Computed values

Calculations on gaseous RhOCl2⁻ (anion of: dichlorooxorhodium) with ωB97M-V//ωB97X-D3(BJ) yield a 2S+1 (ground state) of 3.

With ωB97M-V//ωB97X-D3(BJ), we obtain for gaseous RhMeCl (name: chloro(methyl)rhodium) a 2S+1 (ground state) of 2.